DFT results

α-cristobalite SiO2(101) surface with 4.9 single silanol groups per nm², Cl atom (bonded to Mo; accepting an H bond from O; one of 4 alike) of intact adsorbed MoCl5, coverage 0.61 × 10¹⁴ cm⁻²; HSE06 ΔSCF on r²SCAN+rVV10 geometries (remark: not checked against measurements); core-level Cl 2p3/2 binding-energy shift (relative to Cl bonded to H in gaseous HCl) -2.84 eV
hydroxylated monoclinic HfO2(-111), with 2.3 terminal OH and 2.3 bridging OH per nm², Cl atom (in Cl4Ta; bonded to Ta; one of 2 alike) of the adsorbed product of the step O-H* + TaCl5 → O-TaCl4* + HCl, coverage 0.76 per nm²; PBEsol ΔSCF on r²SCAN+rVV10 geometries (remark: not checked against measurements; the product may have lower forms); core-level Cl 2p3/2 binding-energy shift (relative to Cl bonded to Ta in gaseous TaCl5, a mean over 5 such atoms) -2.31 eV